{"formula": "amorphous InGaZnO4 of low density (4.75 g/cm³)", "case": "O atom (neighbours Ga at 1.86 Å (which has 4 O), Ga at 1.86 Å (4 O), Zn at 2.03 Å (4 O)), defect-free, quenched sample 3, 1 eV broadening, energy scale calibrated to ZnO's measured peak", "xc": "r2SCAN with a full core hole", "remark": "such values missed their lab check; a learned potential made the glass", "onset of the O K-edge absorption (where the cross-section reaches 0.25 Mb) [eV]": 532.47, "centroid of the O K-edge absorption (over 528 to 548 eV) [eV]": 538.43, "peak energy of the O K-edge absorption (1st of 2 peaks) [eV]": 534.9, "peak energy of the O K-edge absorption (2nd of 2 peaks) [eV]": 541.1}